Simulation summary

compound; space group; system; method; remark; result
intermetallic Ca4AuBi3; P4/mmm, No. 123; -; r²SCAN; -; electronic density of states near the Fermi level (within about 0.4 eV) 0.276 states/eV per atom
hafnium tantalum niobium carbide HfTa4Nb2C7; P-1, No. 2; neutral Hf-on-Nb antisite, 28-atom host supercell; MGGAC; -; electronic density of states near the Fermi level (within about 0.4 eV) 0.271 states/eV per atom
intermetallic Sr2Pd3AgBi4; P-4m2, No. 115; neutral Pd-on-Bi antisite (site 3 of 3), 30-atom host supercell; BEEF-vdW; -; electronic density of states near the Fermi level (within about 0.4 eV) 0.508 states/eV per atom
LaMo2Si2C; P4/mmm, No. 123; N at the C position, N doping level: 25%; BLYP; -; electronic density of states near the Fermi level (within about 0.4 eV) 0.553 states/eV per atom
Sc3PdGa5; P-62m; -; GGA-PBEsol; -; "electronic density of states near the Fermi level (within about 0.4 eV) 0.296 states/eV per atom; isotropic shear modulus μ (Hill approximation) 69.76 GPa; Hill-averaged Young's modulus 171.9 GPa; second-order elastic constant C11 186.7 GPa; second-order elastic constant C12 59.78 GPa; second-order elastic constant C13 72.08 GPa"
Y6SbP2S3; C2/m, No. 12; -; rev-vdW-DF2; -; electronic density of states near the Fermi level (within about 0.4 eV) 0.319 states/eV per atom
intermetallic Ca2PtAu; Amm2, No. 38; La at the Ca position (next to 4 Au and 3 Pt), 1 in every 12 substituted; r2SCAN+SOC; -; electronic density of states near the Fermi level (within about 0.4 eV) 0.418 states/eV per atom
pentaniobium trisilicide; Fmmm, No. 69; -; HSE; -; electronic density of states near the Fermi level (within about 0.4 eV) 0.315 states/eV per atom
BaMg4Ge2Si; P4/mmm, No. 123; neutral Ge monovacancy, 32-atom host supercell; GGA-PBEsol; -; electronic density of states near the Fermi level (within about 0.4 eV) 0.210 states/eV per atom
Ba2FeNbO6; P4/mmm; Hf substituting for Nb, 1 in 4; r²SCAN; not the ground state; "electronic density of states near the Fermi level (within about 0.4 eV) 0.057 states/eV per atom; electron spin polarization in an energy window around EF 59.95 %; maximum site-projected spin moment 3.917 Bohr magnetons"
yttrium manganese germanide Y3Mn2Ge7; Cmmm, No. 65; -; vdW-DF3-opt2; -; electronic density of states near the Fermi level (within about 0.4 eV) 0.581 states/eV per atom
barium scandium niobium oxide Ba3ScNb2O9; P-3m1, No. 164; -; r²SCAN; -; electronic density of states near the Fermi level (within about 0.4 eV) 0.216 states/eV per atom
Au3Cu; Pm-3m; Cd substituting for Cu, 1 in 8; GGA-PBEsol; -; electronic density of states near the Fermi level (within about 0.4 eV) 0.303 states/eV per atom
intermetallic Zr5TiIr2; P-4m2, No. 115; -; GGA-PBEsol; -; "electronic density of states near the Fermi level (within about 0.4 eV) 1.194 states/eV per atom; highest Γ-point phonon frequency of the simulation cell 273.7 cm^-1"
yttrium scandium oxide Y2Sc2O; P4/mmm, No. 123; -; HISS; -; electronic density of states near the Fermi level (within about 0.4 eV) 0.651 states/eV per atom
Yb4Ni8Sn3Pb; P4/mmm; -; HSE; doubtful; electronic density of states near the Fermi level (within about 0.4 eV) 0.489 states/eV per atom
barium lanthanum zinc silicide BaLaZn2Si2; P-3m1, No. 164; Ga at the Zn position, 1 in every 8 substituted; HSE; -; electronic density of states near the Fermi level (within about 0.4 eV) 0.402 states/eV per atom
intermetallic W8Cr; I4/mmm, No. 139; neutral W monovacancy (14-fold site), 27-atom host supercell; HISS; -; electronic density of states near the Fermi level (within about 0.4 eV) 0.374 states/eV per atom
intermetallic Ca2Pd2Cu; Immm, No. 71; neutral Pd monovacancy, 30-atom host supercell; HSE; -; electronic density of states near the Fermi level (within about 0.4 eV) 0.296 states/eV per atom
intermetallic Mg2ScZn; F-43m, No. 216; neutral Zn monovacancy, 32-atom host supercell; OFR2; -; electronic density of states near the Fermi level (within about 0.4 eV) 0.466 states/eV per atom
titanium nitride Ti4N3; I4/mmm, No. 139; -; GGA-PBEsol; -; "electronic density of states near the Fermi level (within about 0.4 eV) 0.527 states/eV per atom; isotropic shear modulus μ (Hill approximation) 132.1 GPa; Hill-averaged Young's modulus 336.8 GPa; second-order elastic constant C11 427.7 GPa; second-order elastic constant C12 201.9 GPa; second-order elastic constant C13 132.7 GPa"
intermetallic Ti6Ir7Al16; Fm-3m, No. 225; neutral Ti monovacancy, 29-atom host supercell; optB86b-vdW; -; electronic density of states near the Fermi level (within about 0.4 eV) 0.591 states/eV per atom
barium tin bismuth oxide Ba3Sn2BiO9; P-3m1, No. 164; neutral Sn monovacancy, 30-atom host supercell; r²SCAN; doubtful: a missing or small moment may come from starting with too little spin, or none; electronic density of states near the Fermi level (within about 0.4 eV) 0.540 states/eV per atom
intermetallic Au2In6Sn; P-3m1, No. 164; -; r2SCAN+D3(BJ); doubtful; electronic density of states near the Fermi level (within about 0.4 eV) 0.301 states/eV per atom